Computed values

We ran hybrid DFT (HSE06) on BiZn6IO12 (R-3) and found that its calculated minimum vertical gap between the valence and conduction bands is 2.71 eV and its calculated Eg (with SOC) is 2.58 eV.
We ran hybrid DFT (HSE06) on Ca3Sb2Br6 (R-3m) and found that its calculated minimum vertical gap between the valence and conduction bands is 2.17 eV and its calculated Eg (with SOC) is 1.77 eV.